formula; system; theory; remark; segregation energy vs. lowest-energy bulk site in Ru (E_seg < 0: bound) [eV]
interstitial O at the asymmetric 70° grain boundary (10 -6 -4 1)/(8 -6 -2 -9) in hcp Ru; site ranked 71 of 137 from the most stable by a learned potential, 0.99 solute atoms per nm²; r2SCAN; not checked against measurements; -1.10